First-principles data

When triclinic Gd₅Y₁₁O₂₄ (No. 1) is calculated with r2SCAN and HSE06, the εs is 13.0.
When trigonal Mg₂Mn₂Ta₂O₉ (No. 165) is calculated with r2SCAN+U and HSE06, the εs is 13.9.
When rhombohedral AgCoF₃ (No. 167) is calculated with r2SCAN+U and HSE06, the εs is 10.1.
When cubic InAl₃Sb₄ (No. 215) is calculated with r2SCAN and r2SCAN+rVV10, the εs is 12.5.
We ran r2SCAN on rhombohedral Mg₂SeS (No. 166) and found that its εs is 16.0.
When monoclinic Y₂Ag₂SeS₃ (No. 8) is calculated with r2SCAN, the εs is 17.0.
We ran r2SCAN and r2SCAN+rVV10 on hexagonal InGa₃Se₄ (No. 186) and found that its εs is 9.2.
When monoclinic TiSnO₄ (No. 8) is calculated with r2SCAN, the εs is 35.3.